1. C6H3F3 in C2/c, pressure: 1.5 GPa: HSE06+D3(BJ) lowest optical phonon at the zone centre (negative if imaginary) 39.76 cm⁻¹
2. HfTi3C3 in Cmcm: MACE-MPA-0 (machine-learned potential) lowest optical phonon at the zone centre (negative if imaginary) 120.0 cm⁻¹
3. CoCu8 in I4/mmm: EAM (force field) lowest optical phonon at the zone centre (negative if imaginary) -64.27 cm⁻¹
4. tetragonal SrTiO3 in I4/mcm, -2% biaxial strain in the (001) plane: GGA-PBEsol lowest optical phonon at the zone centre (negative if imaginary) -138.9 cm⁻¹, mean electronic relative permittivity 6.352, long-wavelength refractive index (mean over directions) 2.520, birefringence (extraordinary less ordinary index) -0.023; vs observed: unstrained SrTiO3 (Pm-3m): electronic permittivity 6.2 (square of refractive index), refractive index 2.49; unstrained SrTiO3 (phase not stated): size of the birefringence 0.0024 (single crystal, fully 18O-substituted, approximate low-temperature maximum, under 1.40 kV/cm along [110], rotating analyzer)
5. AlYSi2 in P-3m1: GGA-PBEsol lowest optical phonon at the zone centre (negative if imaginary) 97.81 cm⁻¹
6. Bi2MgLa in I4/mmm: GGA-PBEsol lowest optical phonon at the zone centre (negative if imaginary) 48.40 cm⁻¹
7. CaSrNI in R-3m: BEEF-vdW lowest optical phonon at the zone centre (negative if imaginary) 44.90 cm⁻¹
8. ZrNi7 in P-6m2: PET-OMat-S (machine-learned potential) lowest optical phonon at the zone centre (negative if imaginary) 107.0 cm⁻¹
9. Al5Ni2Co2Rh in P4/mmm: MACE-MPA-0 (machine-learned potential) lowest optical phonon at the zone centre (negative if imaginary) 87.03 cm⁻¹
10. In3B2As4Sb in Cm: PET-MAD-S 1.6 (machine-learned potential) lowest optical phonon at the zone centre (negative if imaginary) 47.54 cm⁻¹
11. Sn3S2Se4 in P3m1: PET-MAD-S 1.6+D3(BJ) (machine-learned potential) lowest optical phonon at the zone centre (negative if imaginary) 20.78 cm⁻¹
12. CCl3F3Si in C2/m, pressure: 6 GPa: optB88-vdW lowest optical phonon at the zone centre (negative if imaginary) 22.10 cm⁻¹
13. CuAgK2Te2 in P-6m2: r2SCAN meta-GGA lowest optical phonon at the zone centre (negative if imaginary) 33.64 cm⁻¹
14. CoRhPtNi in Pmmm: SevenNet-0 (machine-learned potential) lowest optical phonon at the zone centre (negative if imaginary) 121.1 cm⁻¹
15. Ir2Mn in Cmcm: SevenNet-0 (machine-learned potential) (remark: not the ground state) lowest optical phonon at the zone centre (negative if imaginary) 46.40 cm⁻¹
16. InGa3Te2Se2 in Cm: PET-OMat-S+D3(BJ) (machine-learned potential) lowest optical phonon at the zone centre (negative if imaginary) 36.75 cm⁻¹